At the DFT-PBEsol level, the (110) La3AuZn2 surface (P4/mmm, No. 123) (thickness t = 5.3 Å) shows an E_surf of 0.94 J m-2.
According to DFT (r2SCAN), the (100) Ti8ZnSb2 surface (C2/m, No. 12) (thickness t = 13.5 Å) has an E_surf of 1.35 J m-2.